Simulation summary

Crystal; Space group; Method; Bulk modulus [GPa]
monoclinic VNi3Ir; Cm, no. 8; DFT-r2SCAN; 247
orthorhombic CsCu5S3; -; DFT-r2SCAN; 41
orthorhombic Ba2Zn3Si; Fmmm, no. 69; DFT-r2SCAN; 38
orthorhombic ordered Sr0.5Ca0.5Au5; Pmmm, no. 47; DFT-r2SCAN; 107
tetragonal Mg2Pt9Cu; P4/mmm, no. 123; DFT-r2SCAN; 217
tetragonal Sc5Ru4Pd; P4/mmm, no. 123; DFT-r2SCAN; 144
tetragonal Nb2VSi2; P4/mbm, no. 127; DFT-r2SCAN; 194
triclinic C10H6CoN6NaO8; P-1, no. 2; r2SCAN+rVV10; 25